3C-SiC (space group F-43m)
functional: r2SCAN + Boltzmann transport (3- and 4-phonon and isotope scattering)
remark: only informally compared with measurements
κph at 300 K for a 20 nm phonon-boundary scattering length: 37.9 W/(m·K)
κph at 300 K for a 100 nm phonon-boundary scattering length: 114 W/(m·K)
κph at 300 K for a 1000 nm phonon-boundary scattering length: 281 W/(m·K)

beta-Si3N4, phosphorus replacing silicon, 1E20 defects/cm3 of charge -1, P shifted off its lattice site (interstitial-like, adjacent vacancy), no phonon scattering by carriers, direction-averaged
functional: HSE06 (partly with r2SCAN force constants) + T-matrix and Boltzmann transport
remark: the same calculation in r2SCAN missed its lab check on dopants that give free carriers; this method makes the pure crystal's conductivity far too high
lattice thermal conductivity κL at 300 K in the mass-only approximation for defect scattering: 203 W/(m·K)